Hf3Ni3Sb4 (I-43d) by GGA-PBEsol => formation energy -0.6 eV per atom
WCl4 (C2/m) by rev-vdW-DF2 => formation energy -1.0 eV per atom [measured: formation enthalpy -443.08 kJ/mol, or -0.91845 eV/atom (298 K)]
Ni3Sn-type MoRh3 by r²SCAN => formation energy -0.3 eV per atom
Li2HgGeO4 (I-42m) by HSE => formation energy -1.6 eV per atom
Ni3Cu4Zn (C2/m) by r²SCAN => formation energy 0.0 eV per atom
ordered MgGeAs1.5P0.5 (C2) by r2SCANh => formation energy -0.4 eV per atom
hexagonal yttrium oxysulphide (P-3m1) by r²SCAN => formation energy -3.5 eV per atom
Gd3GaO6 (R-3) by r²SCAN => formation energy -3.3 eV per atom
Li4CaGa (Imma) by r²SCAN => formation energy -0.2 eV per atom
Si7C (P-43m) by HSE => formation energy 0.2 eV per atom
HgZrS2 (R-3m) by r2SCAN+rVV10 => formation energy -1.3 eV per atom
yttrium sesquicarbide (Y2C3) (I-43d) by r²SCAN => formation energy -0.4 eV per atom
SmPdGe (Pnma) by r²SCAN => formation energy -1.0 eV per atom
C15 CaAl2 (Fd-3m) by r²SCAN => formation energy -0.4 eV per atom [measured: formation enthalpy -100 kJ/mol, or -0.346 eV/atom]
Ca3Al2Si3O12 (Ia-3d) by r2SCAN+rVV10 => formation energy -3.4 eV per atom [measured: formation enthalpy -6636.3 kJ/mol (grossular, 298.15 K)]
In2GeSe (I-42d) by HSE06+D3 => formation energy -0.2 eV per atom
Sr2GdRuO6 (P21/c) by r²SCAN => formation energy -2.7 eV per atom
ordered Cu3Ta0.5Nb0.5Se4 (P-4m2) by r²SCAN => formation energy -0.6 eV per atom
YSbTe (P4/nmm) by r2SCAN+rVV10 => formation energy -1.3 eV per atom
Zn4Al2O7 (P63/mmc) by r²SCAN => formation energy -2.2 eV per atom
Rb2NaMnF6 (I4/mmm) by r2SCAN+U => formation energy -3.0 eV per atom
Ni2FeSbO6 (R3) by r2SCAN+U => formation energy -1.5 eV per atom
Bi3ScS6 (R-3) by r2SCAN+rVV10 => formation energy -0.8 eV per atom
Cu3SiS4 (I-42m) by r²SCAN => formation energy -0.5 eV per atom